Simulation summary

Task: estimate the r²SCAN result for the (100) NaCuZrTe3 surface in Pnma, orthorhombic (7.4 Å thick).
Answer: specific surface energy 0.18 J m⁻²

Q: What does r²SCAN give for the (100) RbSr2TaO5 surface in Immm, orthorhombic (8.0 Å thick)?
A: The computed smallest direct gap is 2.933 eV.

Task: estimate the r²SCAN result for Re at the W position (site 2 of 3) in TiW7 in P-4m2, tetragonal (1 out of 28).
Answer: lattice parameter a 5.059 angstrom, lattice parameter c 5.018 angstrom, ⟨d⟩ from the doped site to its 14 NNs 2.930 angstrom and lattice volume change on a per-atom basis -0.255 %

Task: estimate the r²SCAN result for Re at the Nb position (5-fold site) in gamma-Nb4N3 (1 out of 20).
Answer: energy of substitution 2.88 eV